DFT results

- aqueous oxidation of the Si-H bond of Si(SiH3)(NH2)(OH)-H (a cluster model of silicon with nitrogen) by peracetic acid, microsolvated by 3 additional H2O, c(etchant) = 1 mol/L, oxidation in multiple steps: ωB97M-V/C-PCM//B3LYP-D4 (remark: this method missed its lab check; probably overstates the barrier, as another protonated group would leave first) Gibbs energy barrier at 25 °C (largest rise from the reactants or any minimum reached first) 59.5 kJ/mol, log10 of the Eyring rate per bond in s⁻¹ (25 °C, 1 mol/L of etchant) 2.4
- HBr on clean α-Al<sub>2</sub>O<sub>3</sub>(0001), coverage 0.73 per nm², reacted: split into Br (on Al) and H (on O), 1 Br-H bond opened: HSE06-D3//r2SCAN+rVV10 (remark: not checked against measurements) reactive adsorption energy from the gas (negative if exothermic) -2.31 eV